crystal; functional; depth of the first electron [eV]; optical depth of the first electron [eV]; binding energy [eV]
Ta–V_O pair (threefold O site) in HfO2 at Δμ(O) = −1 eV; VASP (PBEsol, Makov-Payne); 1.72; 2.85; -0.530